First-principles data

Q: What does r2SCAN give for an O vacancy with added N near the interface of amorphous Al2O3 on amorphous InGaZn4O7 (1.0 Å into the amorphous InGaZn4O7 from interface 1) (remark: one site in one model; a lower structure may be missing; includes a wider rearrangement of the stack; not checked against measurements)?
A: The binding energy of N relative to a free N atom (positive if bound), charge state +2 before and after binding is 2.54 eV and the binding energy of N relative to a free N atom (positive if bound), Fermi level at the VBM of amorphous InGaZn4O7 is 2.70 eV.

Task: estimate the HSE06 result for oxygen-vacancy–nitrogen complex near the interface of an amorphous SiO2 film on amorphous InGaZnO4 (a-SiO2 side of interface 1, d = 1.6 Å) (remark: one site in one model; a nearby site is lower; a lower state of another sort isn't counted; not checked against measurements).
Answer: binding energy of N relative to a free N atom (positive if bound), charge state +1 before and after binding 5.16 eV

Task: estimate the HSE06 result for oxygen-vacancy–nitrogen complex near the interface of an amorphous Al2O3 film on amorphous In3GaZn2O8 (a-In3GaZn2O8 side of interface 2, d = 6.7 Å) (remark: one site in one model; not checked against measurements).
Answer: binding energy of N relative to a free N atom (positive if bound), charge state 0 before and after binding 2.72 eV

Q: What does HISS give for oxygen-vacancy–nitrogen complex near the interface of an amorphous HfO2 film on amorphous InGaZn4O7 (a-InGaZn4O7 side of interface 1, d = 1.8 Å) (remark: one site in one model; a lower structure may be missing; not checked against measurements)?
A: The Eb(N) at EF = EC of a-InGaZn4O7 (vs. free N atom, Eb > 0 means bound) is 3.71 eV.

Q: What does HSE06 give for an O vacancy with added N near the interface of monoclinic HfO2(001) on amorphous SiO2 (at a depth of 0.2 Å in monoclinic HfO2 from interface 1) (remark: one site in one model; the defect moves or rebonds away from this site; a lower electronic state wasn't relaxed; includes a wider rearrangement of the stack; not checked against measurements)?
A: The binding energy (positive if bound) relative to a free N atom (Fermi level at the VBM of monoclinic HfO2) is 2.82 eV.

Q: What does HSE06 give for oxygen-vacancy–nitrogen complex near the interface of an amorphous HfO2 film on amorphous In2O3 (a-In2O3 side of interface 1, d = 1.3 Å) (remark: one site in one model; a nearby site is lower; a lower state of another sort isn't counted; a lower structure may be missing; includes a wider rearrangement of the stack; an unsure charge correction; not checked against measurements)?
A: The binding energy of N relative to a free N atom (positive if bound), Fermi level at the VBM of amorphous In2O3 is 7.33 eV, the energy gain on capture of a free N atom (positive if bound), Fermi level at the centre of the a-In2O3 gap is 5.29 eV and the Eb(N) at EF = EC of a-In2O3 (vs. free N atom, Eb > 0 means bound) is 3.26 eV.

Q: What does r2SCAN give for an O vacancy with added N near the interface of amorphous HfO2 on amorphous In3GaZn2O8 (0.5 Å into the amorphous In3GaZn2O8 from interface 1) (remark: one site in one model; a lower structure may be missing; includes a wider rearrangement of the stack; not checked against measurements)?
A: The binding energy of N relative to a free N atom (positive if bound), charge state +2 before and after binding is 2.81 eV and the binding energy of N relative to a free N atom (positive if bound), Fermi level at the VBM of amorphous In3GaZn2O8 is 3.89 eV.

Q: What does HSE06 give for an O vacancy–N complex near the amorphous Al2O3/bixbyite In2O3(001) interface (a-Al2O3 side of interface 1, d = 0.1 Å) (remark: one site in one model; a nearby site is lower; a lower state of another sort isn't counted; a lower structure may be missing; a lower electronic state wasn't relaxed; includes a wider rearrangement of the stack; not checked against measurements)?
A: The N binding energy (relative to the isolated atom, positive means bound) with the electron chemical potential at the VBM of In2O3 (bixbyite) is 5.03 eV and the Eb vs. free N atom (EF = Ev + Eg/2 in bixbyite In2O3, > 0 if bound) is 3.73 eV.